DFT results

tetragonal calcium cadmium selenide Ca3CdSe4 in P4/mmm, tetragonal
functional: r²SCAN+rVV10 shifted to the HSE06 gap
refractive index perpendicular to the c axis at 589 nm: 2.75
refractive index n_c at 589 nm: 2.73

triclinic NbAsO4 in P-1, triclinic
functional: r²SCAN+rVV10 shifted to the HSE06 gap
refractive index at 589 nm nearly normal to the ab plane: 2.11
n(589 nm) at 48° from the a axis: 2.19
principal refractive index at 589 nm (35° from b): 2.41

rhombohedral AlMg2SbO6 in R3, rhombohedral
functional: r²SCAN shifted to the HSE06 gap
refractive index perpendicular to the c axis at 589 nm: 1.82
refractive index n_c at 589 nm: 1.81

orthorhombic silver chromium fluoride Ag2CrF5 in Immm, orthorhombic
functional: r²SCAN+U shifted to the HSE06 gap
a-axis refractive index at 589 nm: 1.66
refractive index n along [010] at λ = 589 nm: 1.71
refractive index n_c at 589 nm: 1.76

AgVO(AsO4) in P21/c
functional: r²SCAN+U shifted to the HSE06 gap
n(589 nm) for E ⊥ bc: 2.03
refractive index n along [010] at λ = 589 nm: 2.13
refractive index n_c at 589 nm: 2.27

monoclinic CdAg2SiSe3S in Cm, monoclinic
functional: r²SCAN+rVV10 shifted to the HSE06 gap
n(589 nm) at 5° from the a axis: 2.70
refractive index n along [010] at λ = 589 nm: 2.77
refractive index at 589 nm nearly normal to the ab plane: 2.90

tetragonal Gd2O2Te in I4/mmm, tetragonal
functional: r²SCAN shifted to the HSE06 gap
refractive index perpendicular to the c axis at 589 nm: 2.88
refractive index n_c at 589 nm: 2.54

monoclinic NH2TeF5 in P21, monoclinic
functional: r²SCAN+rVV10 shifted to the HSE06 gap
n(589 nm) at 23° from the a axis: 1.52
refractive index (589 nm, 45° from c): 1.53
refractive index n along [010] at λ = 589 nm: 1.56